First-principles data

| Compound | Case | Functional | Remark | Zero-point correction to the adsorption energy before reaction [eV] |
|---|---|---|---|---|
| Si0.5Ge0.5(100)(2×1) with two H per dimer (one on each atom) | etch step (*Si)Ge(OH)3 + H2O(g) → *SiH + Ge(OH)4(g) (H2O breaking the last Ge-Si back bond; once the site has reacted with 2 H2O), four-coordinate Ge site, Ge-O = 1.78/1.79/1.80 Å and Ge-Si = 2.39 Å in the initial state, 2.39 Å bond dissociates, 1.22 nm² periodic cell | r²SCAN+rVV10 | one random arrangement of the alloy | 0.09 |